Calculated properties

[detailed balance with unit sticking on optB88-vdW//rev-vdW-DF2] H2 adsorbed on Al/Cu-terminated θ-CuAl2(101) (remark: the same calculation in rev-vdW-DF2 missed its lab check on binding energies): log10(k_des/s⁻¹) at 200 °C = 11.4, log10(k_des/s⁻¹) at 300 °C = 11.3, log10(k_des/s⁻¹) at 400 °C = 11.3
[detailed balance with unit sticking on RPBE//rev-vdW-DF2] AlCl2I/Ni2Al3(10-11) (Al-terminated) (remark: the same calculation in rev-vdW-DF2 missed its lab check on binding energies): log10(k_des/s⁻¹) at 200 °C = -2.3, log10(k_des/s⁻¹) at 300 °C = 1.0, log10(k_des/s⁻¹) at 400 °C = 3.3
[detailed balance with unit sticking on rev-vdW-DF2] SiF3N(CH3)2* on Si/Ti-terminated Ti5Si3(0001) (remark: this method missed its lab check on binding energies; the program warned about an electronic state): log10(k_des/s⁻¹) at 200 °C = -2.9, log10(k_des/s⁻¹) at 300 °C = 0.9, log10(k_des/s⁻¹) at 400 °C = 3.5
[detailed balance with unit sticking on r2SCAN+rVV10//rev-vdW-DF2] HF on Al-terminated D0₂₃-ZrAl3(110) (remark: the same calculation in rev-vdW-DF2 missed its lab check on binding energies; some starts fell apart, so it may be short-lived): log10(k_des/s⁻¹) at 200 °C = 11.2, log10(k_des/s⁻¹) at 300 °C = 11.7, log10(k_des/s⁻¹) at 400 °C = 12.1
[detailed balance with unit sticking on RPBE//rev-vdW-DF2] CHCOH* on Al/Ru-terminated RuAl(110) (remark: the same calculation in rev-vdW-DF2 missed its lab check on binding energies): log10(k_des/s⁻¹) at 200 °C = -8.6, log10(k_des/s⁻¹) at 300 °C = -3.9, log10(k_des/s⁻¹) at 400 °C = -0.7
[detailed balance with unit sticking on r2SCAN+rVV10//rev-vdW-DF2] adsorbed CH3OH on the Al/Cu-terminated (001) facet of the η2 phase of CuAl (lattice parameters a > c > b) (remark: the same calculation in rev-vdW-DF2 missed its lab check on binding energies): log10(k_des/s⁻¹) at 200 °C = 5.1, log10(k_des/s⁻¹) at 300 °C = 7.0, log10(k_des/s⁻¹) at 400 °C = 8.2
[detailed balance with unit sticking on rev-vdW-DF2] IrF6/Ir(100) (remark: this method missed its lab check on binding energies): log10(k_des/s⁻¹) at 200 °C = -8.7, log10(k_des/s⁻¹) at 300 °C = -4.4, log10(k_des/s⁻¹) at 400 °C = -1.4
[detailed balance with unit sticking on r2SCAN+rVV10//rev-vdW-DF2] Al(C2H5)2(acac) adsorbed on Al-terminated NiAl(100), acac: acetylacetonate (remark: the same calculation in rev-vdW-DF2 missed its lab check on binding energies): log10(k_des/s⁻¹) at 200 °C = -17.4, log10(k_des/s⁻¹) at 300 °C = -10.8, log10(k_des/s⁻¹) at 400 °C = -6.2